DFT results

We ran r2SCAN+rVV10 on KYS2 (R-3m) (remark: doubtful: it includes the strain energy of another functional's geometry) and found that its formation energy per atom is -2.26 eV/atom.